DFT results

Task: estimate the HSE06 ΔSCF on r²SCAN geometries result for an O atom (of a hydroxyl; neighbours Zn at 1.99 Å (which has 4 O), Zn at 2.04 Å (5 O), Zn at 2.14 Å (5 O); H at 0.984 Å; 0.98 Å from the defect) at interstitial H (charge +1; as a hydroxyl; nearest metals Zn at 2.3 Å, Zn at 2.4 Å, Zn at 2.4 Å, Zn at 2.6 Å and Zn at 2.7 Å) in a-In–Ga–Zn–O with cation ratio In:Ga:Zn = 1:1:4 (remark: a learned potential made the glass; includes a lasting rearrangement of the glass; without the cell's charged background, about 0.2 eV higher per unit of positive charge).
Answer: core-electron binding energy shift ΔCEBE of O 1s from the O mean in the defect-free film 1.24 eV